TiCu9In2 (space group C2/m, monoclinic) | v2-sregTM | density of states within about 0.4 eV of the Fermi energy 0.528 states/eV per atom
(1 1 0)-oriented AgZn2Ga surface (space group P4/mmm, tetragonal), 9.6 Å thin film | DFT-HSE06 (remark: doubtful) | E_vac − EF 4.20 eV
rocksalt GaP, point defect Li_i×, simulation box of 32 atoms | DFT-PBEsol | density of states within about 0.4 eV of the Fermi energy 0.415 states/eV per atom
(1 0 0)-oriented Mn2FeNi surface (space group I-4m2, tetragonal), 7.0 Å thin film | DFT-HSE06 | density of states within about 0.2 eV of the Fermi energy 0.289 states/eV per atom | degree of spin polarisation around EF -28.49 % | maximum spin magnetic moment on a single atom 4.144 μ_B